Within one-shot HSE06 on r²SCAN+rVV10 orbitals and geometries, a free-standing (111) slab of polar orthorhombic (Pca21) HfO$_{2}$ with 8 cation layers (P along c, adsorption of 1 OH⁻ on the P+ surface and 1 H⁺ on the P− surface per 45 Å²) (remark: this method missed its lab check; sensitive to the arrangement of H; the k-mesh can miss a band edge) is found to have an E$_{vac}$ − E$_{VBM}$(bulk) at the positive polar surface of 7.88 eV and an ionisation energy from the bulk band edge (polarisation's negative face) of 7.17 eV.
solid In(C6H14PSe2)3 (C6H14PSe2 has SMILES CC(C)P(=[Se])([Se-])C(C)C) (hypothetical molecular crystal isostructural with its gallium counterpart, space group P21/c, 4 formula units per primitive cell) was studied in r²SCAN+rVV10//rev-vdW-DF2 (remark: the same calculation in rev-vdW-DF2 missed its lab check on differences between like compounds), where its static sublimation energy without vibrational contributions equals 180.2 kJ/mol and its latent heat of sublimation at 298 K, estimated by subtracting 2RT from the static energy equals 175.2 kJ/mol.
An H atom (of a hydroxyl; nearest O at 0.974 and 2.00 Å; its O has Ga at 1.90 Å (which has 4 O), Zn at 2.00 Å (4 O)) at interstitial H (charge -1; as a hydroxyl; nearest metals Ga at 2.4 Å, Zn at 2.7 Å, Ga at 2.8 Å, Zn at 2.8 Å and Zn at 3.0 Å) in amorphous In-Ga-Zn oxide (In:Ga:Zn = 3:1:1) was studied in HSE06 on r²SCAN geometries (remark: such values missed their lab check, which had only other elements; a learned potential made the glass; it may ionize in a larger cell; metals trap two of the electrons, and in HSE06 such forms are almost never as stable as charge +1; includes a lasting rearrangement of the glass), where its ²H quadrupole coupling constant C_Q equals 0.271 MHz and its quadrupolar asymmetry equals 0.05.
the gas-phase dissociative ionization e⁻ + 4-MeOC6H4NH2 → C6H6N⁺ (SMILES Nc1cc[c]cc1) + OCH3 + 2 e⁻ (parent molecule: 4-methoxyaniline) was studied in PBE0-D3(BJ)//ωB97X-D3(BJ), where its thermodynamic energy threshold E$_{thr}$ at 0 K equals 11.65 eV.
Within DFT (r2SCAN), a Zn atom (bonded to 4 O; 3.95 Å from the defect) at an O vacancy holding one H (charge -1; as H on metal; the missing O was bonded to 1 In, 1 Ga and 1 Zn; nearest metals In at 2.2 Å, In at 2.6 Å, Ga at 3.3 Å, Zn at 3.6 Å and Ga at 3.8 Å) in amorphous phase of In-Ga-Zn-O with 2:1:1 cation stoichiometry (remark: not checked against measurements; a learned potential made the glass; it may ionize in a larger cell; metals trap two of the electrons, and in HSE06 such forms are almost never as stable as charge +1; includes a lasting rearrangement of the glass; without the cell's charged background, about 0.2 eV higher per unit of positive charge; with the core hole its sign may differ) is found to have an initial-state chemical shift of the Zn 1s binding energy from its mean in the defect-free film of -0.17 eV and an initial-state contribution to the Zn 1s binding energy shift, referenced to the same atom with no defect present of -0.11 eV.
Within rev-vdW-DF2, an adlayer of atomic P on Mo/Si-terminated tetragonal MoSi2(110) (1.25 nm² cell) (remark: at best metastable in rev-vdW-DF2) is found to have a work function at a coverage of 16.8 per nm² of 4.48 eV and an adsorbate Bader charge, averaged over the adlayer, at 16.8 adsorbates/nm² of -0.26 e.
Sn migration by the interstitial mechanism in wurtzite AlN (space group P63mc) (path: the lowest for long-range travel within one plane, charge 0) was studied in DFT-PBEsol (remark: depends on the cell's size; a rival form or path lies close; not checked against measurements), where its lowest principal value of the migration dipole tensor, P$_{saddle}$ − ⟨P$_{ground}$⟩ with the ground state averaged over its orientations (positive when it dilates the lattice) equals -7.4 eV, its intermediate principal value of the saddle-point elastic dipole tensor relative to the orientation-averaged ground state (positive = expansive) equals -4.5 eV and its highest principal value of the activation elastic dipole tensor (saddle point minus orientation-averaged ground state, positive for expansion) equals 13.5 eV.
Within r²SCAN+rVV10, orthorhombic antipolar ZrO$_{2}$ (space group No. 61, Pbca) containing barium on 3.12% of its cation sites and charge-balancing oxygen vacancies on 1.56% of its O sites (Zr$_{31}$BaO$_{63}$ SQS supercell, one configuration, matched to the polar phase's (001) plane at +2% biaxial strain, own lowest-energy orientation) (remark: not checked against measurements) is found to have a smallest of the three pseudocubic lattice parameters of 4.968 Å, an intermediate pseudocubic lattice parameter of 5.164 Å and a largest pseudocubic lattice parameter of 5.397 Å.